MoAl6 (Cmcm) was studied in r2SCAN meta-GGA, where its density equals 3.68 g/cm³, its energy above competing phases equals 120 meV/atom, its cohesive energy equals 3.99 eV/atom and its states at Fermi level equals 0.37 per eV per atom.
Within r2SCAN meta-GGA, NiCu2Zn3 (P-3m1) is found to have a density of 8.71 g/cm³, an energy above competing phases of 11 meV/atom, a cohesive energy of 2.96 eV/atom and a states at Fermi level of 0.33 per eV per atom.
Within r2SCAN meta-GGA, Be2SiO4 (R-3) is found to have a density of 2.97 g/cm³, an energy above competing phases of -15 meV/atom and a cohesive energy of 6.39 eV/atom. Experimentally, it has a density of 3 g/cm³ (phenacite).
Within r²SCAN+rVV10, NaSbClF5 (P1) is found to have a density of 3.45 g/cm³, an energy above competing phases of 12 meV/atom and a cohesive energy of 3.71 eV/atom.